First-principles data

At the DFT (r2SCAN) level, Be₂ZnSe₃ in Cc, #9 shows a cell volume per atom of 18.9 Å^3/atom.